Simulation summary

Crystal; Space group; Functional; Remark; Result
Ca1 Ga2 Ir1 Pt1; #129; r²SCAN; -; "field gradient Vzz (Ir) -14.8 ×10²¹ V/m²; field gradient's asymmetry (Ir) 0.00"
I4/mmm ZrAl3(001) on Pnma PbCl2(100); -; r2SCAN+rVV10 with HSE06 band edges; this method failed a lab check: a barrier's change between two metals on one substrate; electron barrier 1.73 eV